Simulation summary

Q: What does TASK give for a •N≡Si2Ga dangling bond with an added F, near the interface of Si$_3$N$_4$ on polar-face GaN (interface 1, GaN (0001) (Ga face)/amorphous Si$_3$N$_4$, d = 1.1 Å into the Si$_3$N$_4$) (remark: one site in one model; a lower structure may be missing; the passivant doesn't stay bonded at the defect; the defect moves or rebonds away from this site; the same calculation in HSE06 missed its lab check)?
A: The transition level above valence band of GaN (-1/-2) is 1.12 eV.